Computed values

When the etch step (*Si)2(*SiH)SiH + H2O(g) → (*Si)2SiH(OH) + *SiH2 (H2O breaking the Si-Si dimer bond) on Si(100) 2×1 with both atoms of every dimer bearing one H (1.18 nm² cell) is calculated with ωB97M-V//r2SCAN+rVV10 with a CCSD(T) cluster correction (remark: r2SCAN+rVV10 missed its lab check on barriers), the activation energy from the adsorbed state is 1.55 eV, the transition state energy with respect to the separated reactants is 1.30 eV, the activation energy of the reverse reaction is 2.09 eV and the largest cumulative energy rise between any state and a later one on the reaction pathway is 1.55 eV.

We ran r2SCAN+rVV10 on the reaction PH2(tBu) → C4H10P* + H* (by P-H scission, with the H going to the surface's O, opening one of the surface's Si-O bonds; PH2(tBu) = (tert-butyl)phosphine) on dried non-crystalline SiO<sub>2</sub> featuring exposed, strained Si sites and free OH groups at an areal density of 1.4 nm⁻² (1.45 nm² cell) (remark: this method missed its lab check on barriers; one patch of a glass that a learned potential made; the slab has a lower form) and found that its activation barrier from the adsorbed state is 0.98 eV and its E<sub>TS</sub> relative to the separated reactants is -0.30 eV.